Computed values

crystal  space group  theory  volume [Å3/atom]
Ag2HgPbSe4 (silver mercury lead selenide)  Pmn21, No. 31  DFT-PBEsol  28.1
SbTeBr  P3m1, No. 156  HSE06+D3  33.4